Simulation summary

| compound | symmetry | case | theory | result |
|---|---|---|---|---|
| Ge$_3$Si$_3$N$_8$ | #146 | +1.5% biaxial strain in (0001), no Poisson relaxation | GGA-PBEsol | frequency of the lowest Γ-point optical mode (negative values denote imaginary frequencies) 172.8 1/cm; orientationally averaged electronic relative permittivity ε$_r$,∞ 5.293; orientationally averaged refractive index in the long-wavelength limit 2.301; n$_e$ − n$_o$ -0.006 |
| BaPd$_3$Ni$_2$ | #191 | - | r²SCAN | frequency of the lowest Γ-point optical mode (negative values denote imaginary frequencies) 68.44 1/cm |
| Fe$_2$Pt$_2$CoNi$_2$ | #12 | - | PET-OMat-S (machine-learned potential) | frequency of the lowest Γ-point optical mode (negative values denote imaginary frequencies) 107.7 1/cm |
| CdBr$_2$ | - | nanosheet | r²SCAN | frequency of the lowest Γ-point optical mode (negative values denote imaginary frequencies) 75.30 1/cm |